Simulation summary

β-gallium(III) oxide (space group C2/m, no. 12), magnesium incorporated on the gallium sublattice, charge -1, at a 6-fold site of Ga, Cs symmetry, atom: the defect's Mg, with 6 O as neighbours
functional: RPBE at r2SCAN's lattice
Einstein frequency along the stiffest axis (all other atoms fixed): 401 cm^-1